According to r²SCAN shifted to the HSE06 gap, Na2BaMg(PO4)2 (P-3) has an ordinary index n$_o$ at 589 nm (E ⊥ c) of 1.64 and a n$_c$(589 nm) of 1.66.
According to r²SCAN+rVV10 shifted to the HSE06 gap, BaAg2SiSe3S (Cm) has a 589 nm refractive index along an indicatrix axis inclined at 5° to a of 2.54, a n(589 nm) nearly ⊥ ab of 2.76 and a refractive index for 589 nm light polarised parallel to the b-axis of 2.78.
According to r²SCAN+rVV10 shifted to the HSE06 gap, MnLiP$_2$S$_6$ (C2/c) has a principal index of refraction at λ = 589 nm with vibration direction 32° from c of 2.44, a 589 nm refractive index along an indicatrix axis inclined at 30° to a of 2.83 and a principal refractive index at 589 nm (3° from b) of 3.45.
At the r²SCAN+rVV10 shifted to the HSE06 gap level, the francium americium bromide Fr$_2$AmBr$_4$ (I4/mmm) shows an ordinary index n$_o$ at 589 nm (E ⊥ c) of 2.02 and a n$_c$(589 nm) of 1.81.
At the r²SCAN shifted to the HSE06 gap level, the strontium aluminum nitride Sr$_3$Al$_2$N$_4$ (Pnna) shows a real part of the refractive index for E ∥ a at 589 nm of 2.29, a refractive index for 589 nm light polarised parallel to the b-axis of 2.28 and a n$_c$(589 nm) of 2.28.
According to r²SCAN+U+rVV10 shifted to the HSE06 gap, K$_2$Co(CO$_3$)$_2$·4H$_2$O (P2$_1$/c) has a refractive index n for 589 nm light polarised nearly normal to the b–c plane of 1.54, a refractive index for 589 nm light polarised parallel to the b-axis of 1.57 and a principal index of refraction at λ = 589 nm with vibration direction 5° from c of 1.60.
According to r²SCAN+rVV10 shifted to the HSE06 gap, the indium gallium telluride InGa$_4$Te$_7$ (Pmn2$_1$) has a real part of the refractive index for E ∥ a at 589 nm of 3.27, a refractive index for 589 nm light polarised parallel to the b-axis of 3.15 and a n$_c$(589 nm) of 3.32.
According to r²SCAN shifted to the HSE06 gap, M-TaHoO$_4$ has a 589 nm refractive index along an indicatrix axis inclined at 54° to a of 2.04, a refractive index for 589 nm light polarised parallel to the b-axis of 2.04 and a principal index of refraction at λ = 589 nm with vibration direction 13° from c of 2.14.
At the r²SCAN+rVV10 shifted to the HSE06 gap level, PuRbGe$_2$Cl$_8$ (P$\bar{1}$) shows a 589 nm refractive index along an indicatrix axis inclined at 40° to a of 1.74, a principal index of refraction at λ = 589 nm with vibration direction 15° from c of 1.80 and a principal refractive index at 589 nm (40° from b) of 1.85.
At the r²SCAN shifted to the HSE06 gap level, intermetallic SrCaSn (P4/nmm) shows an ordinary index n$_o$ at 589 nm (E ⊥ c) of 3.53 and a n$_c$(589 nm) of 4.74.
According to r²SCAN+rVV10 shifted to the HSE06 gap, the cesium silver manganese selenide CsAgMnSe$_2$ (I$\bar{4}$m2) has an ordinary index n$_o$ at 589 nm (E ⊥ c) of 2.63 and a n$_c$(589 nm) of 2.48.
According to r²SCAN+rVV10 shifted to the HSE06 gap, the cesium manganese sulfide CsMnS$_2$ (C2/m) has a 589 nm refractive index along an indicatrix axis inclined at 31° to a of 2.08, a principal index of refraction at λ = 589 nm with vibration direction 55° from c of 2.27 and a refractive index for 589 nm light polarised parallel to the b-axis of 2.37.
At the r²SCAN shifted to the HSE06 gap level, RuAg$_3$Cl$_2$F$_6$ (C2/m) shows a 589 nm refractive index along an indicatrix axis inclined at 8° to a of 1.22, a refractive index for 589 nm light polarised parallel to the b-axis of 1.75 and a n(589 nm) nearly ⊥ ab of 1.95.
According to r²SCAN+rVV10 shifted to the HSE06 gap, NiSb2Se4 (C2/m) has a n(589 nm) nearly ⊥ ab of 4.09, a 589 nm refractive index along an indicatrix axis inclined at 4° to a of 4.58 and a refractive index for 589 nm light polarised parallel to the b-axis of 4.89.
At the r²SCAN+U shifted to the HSE06 gap level, the francium uranium chloride FrUCl$_6$ (R$\bar{3}$m) shows an ordinary index n$_o$ at 589 nm (E ⊥ c) of 1.80 and a n$_c$(589 nm) of 1.82.
According to r²SCAN shifted to the HSE06 gap, intermetallic Hf$_2$FePtBi$_2$ (I$\bar{4}$2d) has an ordinary index n$_o$ at 589 nm (E ⊥ c) of 6.09 and a n$_c$(589 nm) of 4.97.
According to r²SCAN shifted to the HSE06 gap, the potassium ytterbium oxide KYbO$_2$ (P6$_3$/mmc) has an ordinary index n$_o$ at 589 nm (E ⊥ c) of 1.77 and a n$_c$(589 nm) of 1.69.
At the r²SCAN shifted to the HSE06 gap level, SmNaP$_4$O$_{12}$ (P2$_1$/c) shows a refractive index for 589 nm light polarised parallel to the b-axis of 1.60, a real part of the refractive index for E ∥ a at 589 nm of 1.60 and a refractive index at 589 nm normal to the ab plane of 1.63.
At the r²SCAN shifted to the HSE06 gap level, CrSrTeO$_6$ (P312) shows an ordinary index n$_o$ at 589 nm (E ⊥ c) of 2.02 and a n$_c$(589 nm) of 1.89.
According to r²SCAN+rVV10 shifted to the HSE06 gap, C13H11Cl2NO4 (P-1) has a 589 nm refractive index along an indicatrix axis inclined at 44° to a of 1.66, a principal refractive index at 589 nm (39° from b) of 1.87 and a principal refractive index at 589 nm (52° from b) of 2.33.
At the r²SCAN+rVV10 shifted to the HSE06 gap level, AgRbHCl$_3$ (C2/m) shows a 589 nm refractive index along an indicatrix axis inclined at 6° to a of 1.72, a refractive index for 589 nm light polarised parallel to the b-axis of 1.73 and a n(589 nm) nearly ⊥ ab of 1.79.
According to r²SCAN+rVV10 shifted to the HSE06 gap, the potassium sodium thallium bromide K$_3$Na$_2$TlBr$_6$ (C2/m) has a 589 nm refractive index along an indicatrix axis inclined at 32° to a of 1.78, a refractive index for 589 nm light polarised parallel to the b-axis of 1.78 and a principal index of refraction at λ = 589 nm with vibration direction 44° from c of 1.80.
According to r²SCAN+rVV10 shifted to the HSE06 gap, C11H16N2O3 (P-1) has a principal refractive index at 589 nm (23° from b) of 1.58, a 589 nm refractive index along an indicatrix axis inclined at 15° to a of 1.77 and a principal index of refraction at λ = 589 nm with vibration direction 24° from c of 1.92.
According to r²SCAN+U shifted to the HSE06 gap, ordered Na$_{1.5}$Li$_{0.5}$MnO$_3$ (C2/m) has a refractive index at 589 nm normal to the ab plane of 2.05, a refractive index for 589 nm light polarised parallel to the b-axis of 2.27 and a real part of the refractive index for E ∥ a at 589 nm of 2.28.